isolated Ru adatom on Cu(111) whose top layer contains Sn at a fraction of 1/4 by transition-state theory on PBEsol with r2SCAN+rVV10's prefactor (remark: not checked against measurements; functionals disagree on its spin; the added element's arrangement is assumed; the prefactor is assumed, and may be tenfold off) => rate per path of exchange with a surface atom (25 °C) 3.3e-06 s⁻¹, rate per path of exchange with a surface atom (100 °C) 0.013 s⁻¹, rate per path of exchange with a surface atom (250 °C) 160 s⁻¹, rate per path of exchange with a surface atom (400 °C) 29000 s⁻¹
a single Cu adatom on W(110) with Sb in a quarter of its top layer by transition-state theory on r2SCAN+rVV10 (remark: not checked against measurements; a lower route may have been missed; the added element's arrangement is assumed; the prefactor is assumed, and may be tenfold off) => rate per path of exchange with a surface atom (25 °C) 0.0013 s⁻¹, rate per path of exchange with a surface atom (100 °C) 1.6 s⁻¹, rate per path of exchange with a surface atom (250 °C) 5600 s⁻¹, rate per path of exchange with a surface atom (400 °C) 500000 s⁻¹